Q: What does BLYP give for bcc V (under uniaxial strain of +1.5% in the [111] direction)?
A: The Fermi-surface average of v_F is 3.704 10⁵ m/s, the Drude ħω_p (rms average over x, y and z) is 7.928 eV, the intraband plasma energy for polarisation parallel to the basal plane is 7.899 eV, the bare c-axis plasma frequency ω_p,c is 7.986 eV, the directionally averaged resistivity–mean free path product is 3.517 10⁻¹⁶ Ω m² and the ab-plane ρ × λ is 3.574 10⁻¹⁶ Ω m².
Experiment gives unstrained V (Im-3m) a plasma energy of 4.92 eV (from infrared Drude fit, optical) and a plasma energy of 5.29 eV (from infrared Drude fit, optical).

Q: What does rev-vdW-DF2 give for cubic Pd3Rh (Pm-3m) (remark: doubtful)?
A: The Fermi-surface average of v_F is 2.561 10⁵ m/s.

Q: What does HSE give for BaZn3 (P4/mmm) (remark: doubtful)?
A: The Fermi-surface average of v_F is 5.530 10⁵ m/s.

Q: What does LDA give for TiPtNiZn (I-4m2) (-2.25% uniaxial strain along [100])?
A: The Fermi-surface average of v_F is 1.566 10⁵ m/s, the total energy per atom referenced to zero strain is 1.406 meV atom⁻¹ and the uniaxial stress (+ tensile, − compressive) is -1.554 GPa.

Task: estimate the LDA result for Zn2AgGa (P4/mmm) (remark: doubtful).
Answer: Fermi-surface average of v_F 10.81 10⁵ m/s

Task: estimate the LDA (VWN) result for orthorhombic W2RuAg (Cmmm) (remark: doubtful).
Answer: Fermi-surface average of v_F 4.546 10⁵ m/s

Q: What does AM05 give for rhombohedral Sn3C (R-3m) (remark: doubtful)?
A: The Fermi-surface average of v_F is 9.813 10⁵ m/s.

Q: What does OFR2 give for orthorhombic PdNiAuIn (Pmmm) (remark: doubtful)?
A: The Fermi-surface average of v_F is 3.961 10⁵ m/s.

Task: estimate the rev-vdW-DF2 result for tetragonal Ir2ZnAl (P4/mmm) (remark: doubtful).
Answer: Fermi-surface average of v_F 9.696 10⁵ m/s

Task: estimate the r²SCAN+D3(BJ)-ATM result for rhombohedral ZnSi (R-3m) (using the ZnAl cell parameters) (remark: doubtful).
Answer: Fermi-surface average of v_F 11.31 10⁵ m/s

Q: What does SCAN give for tetragonal InYSn2 (P4/mmm) (remark: doubtful)?
A: The Fermi-surface average of v_F is 7.816 10⁵ m/s.

Q: What does SOGGA give for ZrMo (P4/nmm) (remark: doubtful)?
A: The Fermi-surface average of v_F is 3.834 10⁵ m/s.